When In2TiWB4O6N4 in P312 is calculated with DFT-r2SCAN, the total magnetic moment per atom is 0.0 μB/atom.